tetragonal ordered Hf0.5Zr0.5N (space group No. 123) by DFT-PBE -> DOS within ~0.2 eV of EF 0.312 states/eV per atom, mean carrier speed at the Fermi energy 10.11 10⁵ m/s, G_VRH 154.4 GPa, VRH-averaged elastic modulus E 386.2 GPa, c11 459.5 GPa, c12 208.7 GPa
monoclinic ZrWGa6 (space group No. 12), +1% biaxial strain in the (010) plane by vdW-DF-cx -> DOS within ~0.2 eV of EF 0.337 states/eV per atom
orthorhombic RuNiSnSi (space group No. 31) by DFT-PBE -> DOS within ~0.2 eV of EF 0.439 states/eV per atom
VPtSe2Te2 (space group P3m1), on the lattice of TaPtSe2Te2 by DFT (LDA) -> DOS within ~0.2 eV of EF 0.543 states/eV per atom, DOS spin polarization near EF 64.16 %, largest on-site spin moment 1.264 μB
orthorhombic ordered Nb0.5Ta0.5Si (space group No. 25), -3% uniaxial strain along [001], other dimensions held by DFT-PBE -> DOS within ~0.2 eV of EF 0.384 states/eV per atom, mean carrier speed at the Fermi energy 6.928 10⁵ m/s, E_strained − E_unstrained 10.60 meV per atom, tension-positive uniaxial stress -7.138 GPa
tetragonal InGa2N2As (space group No. 119) by DFT-PBE -> DOS within ~0.2 eV of EF 0.129 states/eV per atom
Sc4COCl4, 2D form, +3% biaxial strain in its plane by DFT-PBEsol -> DOS within ~0.2 eV of EF 0.333 states/eV per atom, E_strained − E_unstrained 16.97 meV per atom, mean in-plane stress (σxx + σyy)/2 (negative in compression) 4.556 N/m
hexagonal Be2Hf2AlSb (space group No. 187), +1.6% biaxial strain in the (0001) plane, other dimensions held by DFT (LDA) -> DOS within ~0.2 eV of EF 0.185 states/eV per atom, E_strained − E_unstrained 7.590 meV per atom, avg. in-plane stress (+ = tension) 4.820 GPa